HSE06+D3(BJ)//r²SCAN+rVV10 gives a single Ru adatom on β-Si3N4(0001) with 6.0 Si-H and 6.0 NH per nm² (surface reactions not excluded) (remark: the same calculation in r2SCAN+rVV10 missed its lab check; it reacts with the surface, and a lower structure may well be missing) an adatom binding energy Eb, free-atom reference (positive = bound) of 2.44 eV.
r²SCAN+rVV10 predicts that the reaction HfCp(NMe2)3 → C11H22HfN3* + H* (by C-H scission; HfCp(NMe2)3 = (cyclopentadienyl)tris(dimethylamido)hafnium) at a full inhibitor layer of N,N-dimethylaniline (bound by PhNMe2 → C8H10N* + ½ H2; 2.0 per nm²), less one molecule per cell, on clean (110) facet of W (1.48 nm² supercell) has a transition-state Bader charge of the reacting W atom of 0.26 e, a transition-state Bader charge of the reacting C atom of -0.49 e and a transition-state Bader charge of the reacting H atom of -0.15 e.
DFT (PBEsol) predicts that the band of the bend of OH bonded to two Al (mixed with the bend of OH bonded to two Al and Hf; the highest in wavenumber of 4 such; one mode per cell) at the reacting site after the step O-H* + Hf(MeCp)2Me(OMe) → O-Hf(MeCp)2(OMe)* + CH4 on hydroxylated α-Al₂O₃(0001) with a bridging OH density of 15.3 nm⁻² (cell area 1.4 nm²) (remark: not checked against measurements; the product may have lower forms; rough, from few k-points) has a sum of the two in-plane components of the infrared intensity per cell of 93 km/mol.
hybrid DFT (HSE06) predicts that an N dangling bond (backed by three Ga) with added H near the interface of SiO2 on the polar faces of Al0.25Ga0.75N (1.1 Å inside Al₀.₂₅Ga₀.₇₅N from interface 2, SiO₂/Al₀.₂₅Ga₀.₇₅N on the (0001̄) N face) (remark: one site in one model; one charge is only metastable; a lower structure may be missing; this method missed its lab check) has a thermodynamic charge-state transition energy (+2/+1) from the valence band top of Al₀.₂₅Ga₀.₇₅N of -0.29 eV.
ωB97M-V//ωB97X-D3(BJ) gives the gas-phase dissociation CuCl(NMe3)⁻ → Cu(NMe3)⁻ (as loosely held pieces) + Cl (remark: not checked against measurements; the ion is at best metastable; a dipole-bound anion wouldn't show in this basis) a ΔE of dissociation at 0 K of 3.91 eV.
RPBE gives H₂Se on an otherwise clean Ir(111) surface (not dissociated, surface concentration 0.98E14 cm-2) (remark: at best metastable, as a reacted form is lower in r2SCAN+rVV10) a shortest adsorbate–surface Se–Ir distance of 2.50 Å.
LAK on r²SCAN geometries gives an In atom (bonded to 6 O; 2.64 Å from the defect) at interstitial H (charge -1; as a hydroxyl; nearest metals In at 2.6 Å, In at 2.6 Å, In at 3.2 Å, Ga at 3.2 Å and In at 3.3 Å) in amorphous InGaO_x (In/Ga = 3/1) (remark: such values missed their lab check, which had only other elements; a learned potential made the glass; it may ionize in a larger cell; metals trap two of the electrons, and in HSE06 such forms are almost never as stable as charge +1) a nuclear quadrupole interaction constant C_Q(¹¹⁵In) of 133 MHz.
LAK on r²SCAN geometries gives an O atom (bonded to 4 In at 2.09 to 2.46 Å) in amorphous form of In₂O₃ (quenched sample no. 2, free of defects) (remark: such values missed their lab check; a learned potential made the glass) a ¹⁷O QCC (C_Q) of -2.88 MHz.
r²SCAN on r²SCAN+rVV10 geometries predicts that one triplet O2 molecule in carbon-doped oxide (SiCOH) with one CH3 for every three Si (amorphous Si₃₀C₁₀O₅₅H₃₀ model) (diffusion bottleneck in a single cell, its center 1.77 Å from the closest atom of the guest-free glass, closest contact d(O–H) = 2.37 Å) (remark: not checked against measurements; the glass is a bond-switching model; the search can miss sites where the gas takes an electron or reacts) has a gas permeation barrier, taken as the maximum insertion energy along the easiest path through the glass with respect to the free gas of 0.40 eV and an energy barrier for diffusion along the easiest path through the glass (highest point minus lowest-energy site) of 0.46 eV.
PBEsol on HSE06 geometries gives Ti at an interstitial site in Si (charge +1, spin 3/2, about Td symmetry, nucleus: Si with 4 Si at 2.36 Å, 8.06 Å from the atom with the most spin, mean of 24 alike) (remark: the isotropic part lacks core polarization) an isotropic ²⁹Si hyperfine parameter A_iso of -2.17 MHz and an axial spin-dipolar term b of the ²⁹Si A-tensor (A∥ = a_iso + 2b) of -0.07 MHz.
RPBE predicts that a single Ag adatom on Mo(110) (remark: the same calculation in r2SCAN+rVV10 missed its lab check on metal adatoms) has an energy of adsorption from the free atom (negative for stable adsorption) of -2.242 eV.
DFT (PBEsol) predicts that tetragonal ZrO₂:Si (P42/nmc, Si at 6.25% of cations) (film constrained in plane to the (111) net of the polar phase, biaxially strained by -2%, own lowest-energy orientation, alloy modeled by one Zr₃₀Si₂O₆₄ SQS) (remark: not checked against measurements) has a pseudocubic lattice parameter, shortest axis of 5.042 Å, a second-longest pseudocubic lattice parameter of 5.042 Å and a longest edge of the pseudocubic cell of 5.224 Å.
detailed balance with unit sticking on r²SCAN+rVV10//rev-vdW-DF2 gives cyclo[CH(CH₃)CH₂CH₂CH₂CH₂]* on Ru(0001) (remark: the same calculation in rev-vdW-DF2 missed its lab check on binding energies) a log10 k_des (s⁻¹) at 200 °C of 6.5, a log10 k_des (s⁻¹) at 300 °C of 8.2 and a log10 k_des (s⁻¹) at 400 °C of 9.5.
r²SCAN ΔSCF gives a random atom in amorphous InGaZnO₄ cooled from the melt at 3 K/ps (pristine) (remark: not checked against measurements; a learned potential made the glass) a ΔEB(O 1s) relative to the O average in the defect-free film (mean of 56 sites) of 0.04 eV, a lowest of 56 site-resolved oxygen 1s binding-energy shifts, with the oxygen mean in the defect-free film taken as zero of -0.83 eV, an O 1s core-level shift (CLS) from the mean O 1s BE of the defect-free film, maximum across 56 sites of 0.97 eV, a 1σ scatter in ΔEB(O 1s) over 56 sites of 0.43 eV, a site-averaged oxygen 1s core-electron binding energy shift (ΔCEBE) for the 7 sites bonded to 2 gallium and 1 zinc atoms, relative to the oxygen mean in the defect-free film of 0.28 eV and a site-averaged oxygen 1s core-electron binding energy shift (ΔCEBE) for the 3 sites bonded to 1 gallium and 2 zinc atoms, relative to the oxygen mean in the defect-free film of -0.31 eV.
DFT (r2SCAN) predicts that Si substituting for Ir at the metastable form of the coincidence interface of IrAl(110) with O-terminated α-quartz SiO2(0001) (substituting on the most compressed Ir site, one solute atom per 1.27 nm², matched at 10:6 surface cells, rotated by 0°, SiO2 strained by 1.4% and -0.6%) (remark: not checked against measurements; an idealized interface, with no sites tried inside the SiO2; the partner has distorted; the clean interface may be only metastable; the host has moments that may be an artifact) has a segregation energy E_seg (zero: solute substituting in bulk IrAl, negative: bound) of -3.04 eV.
a mean-field microkinetic model on r²SCAN+rVV10//rev-vdW-DF2 (worse than guessing on published processes) predicts that thermal ALD of NbSi2 on Si-terminated NbSi2(10-12) from NbH3Cp2, then SiH3Cl (doses: 10 Pa for 2 s then 100 Pa for 10 s, with 5 s purges) (remark: this model missed its lab check; the model has no sink for the precursor's carbon, so any that stays limits growth; saturation is unsure, as dense layers rebuild the surface; no growth of NbSi2, with solid SiC favoured; that may be false, as this functional puts deposition too far uphill) has a net Nb GPC at 200 °C of 0.00 atoms/nm², a net Si GPC at 200 °C of 0.00 atoms/nm², a net Nb GPC at 300 °C of 0.00 atoms/nm², a net Si GPC at 300 °C of 0.00 atoms/nm², a net Nb GPC at 400 °C of 0.00 atoms/nm² and a net Si GPC at 400 °C of 0.00 atoms/nm².
r²SCAN+rVV10 gives hydroxylated bixbyite Y2O3(111), with 3.1 bridging OH per nm², after adsorbing 1.0 HF per nm² (1.94 nm² cell) a mean net atomic charge (Bader) of added F with 3 Y neighbors of -0.86 e and an average F–Y bond length of added F bonded to 3 Y of 2.473 Å.
hybrid DFT (HSE06) gives trivalent Ge center back-bonded to two Ge atoms and one O atom near the Ge(001)/GeO₂ interface (0.9 Å into the Ge from interface 1, total charge 0, reaction: Ge-H + HF → Ge-F + H2) (remark: one path at one site in one model; not checked against measurements) an initial state (IS) energy with the noninteracting neutral passivated defect and HF gas molecule as the reference of 0.03 eV, a transition-state energy relative to the isolated neutral passivated site and gas-phase HF of 1.77 eV, an E_final − [E(isolated neutral passivated site) + E(HF, gas)] of 0.08 eV and a ΔE of reaction, isolated reactants to isolated products of -0.15 eV.
RPBE predicts that ZnO [P6₃mc, no. 186] (wurtzite phase, under pure shear stress on the (0001) plane in the [11̄00] direction) has a τ_true(γ = 36.8%) of 8.06 GPa.
DFT (r2SCAN) predicts that interstitial Ru in amorphous Nb₂O₅ (charge: +3, configurational average over supercells) (remark: a learned potential made the glass) has a Bader charge on the ruthenium (Ru) atom before migration of 1.60 e, a total magnetic moment in the initial state of migration of 1 Bohr magnetons, a NN distance of Ru (initial state, IS, of the migration path) of 1.96 Å and a network deformation energy of the glass in the initial configuration of the diffusion hop of 3.55 eV.
optB88-vdW//rev-vdW-DF2 gives CH₂* + O* -> CH* + OH* on Cu (111) (remark: the same calculation in rev-vdW-DF2 missed its lab check) an activation energy relative to the separately adsorbed reactants of 1.04 eV.
r²SCAN+rVV10 predicts that tetragonal (P42/nmc) Hf0.5Zr0.5O2 with Ga on 6.25% of the cation sites, Sc on 6.25% of the cation sites and compensating vacancies on 3.12% of the O sites (stress-free, one quasi-random Hf14Zr14Ga2Sc2O62 cell) (remark: this method missed its lab check; a more distorted form of the stress-free polar phase is lower) has an energy relative to the polar orthorhombic Pca2_1 phase of -21.3 meV per formula unit.
r²SCAN+rVV10//rev-vdW-DF2 predicts that the elementary step CH₃C* → CH₂C* + H* at the Co/Si-terminated (100) surface of CoSi (remark: the same calculation in rev-vdW-DF2 missed its lab check; the slab's lower magnetic state isn't used) has a forward activation barrier from the adsorbed reactant of 0.68 eV.
r²SCAN+rVV10 predicts that Sn(NMe2)4 adsorbed on α-quartz SiO2(0001) with 9.7 geminal silanols per nm² (coverage 0.70 per nm², intact) (remark: this method missed its lab check; at best metastable, as a reacted form is lower in r2SCAN+rVV10) has an energy of adsorption, negative when adsorption is favorable of -1.02 eV.